Within PET-OMat-S+D3(BJ) (machine-learned potential), the (100) facet of orthorhombic tetraindium triselenide (In4Se3) (Pnnm) (12.1 Å thin film) is found to have a specific surface energy of 0.45 J m-2.
Experiment gives MgS (Fm-3m) a formation enthalpy of -348 kJ/mol (niningerite, 298.15 K). rock-salt magnesium monosulfide (Fm-3m) was studied in PET-OMat-S (machine-learned potential), where its formation energy from the elements equals -1.43 eV per atom.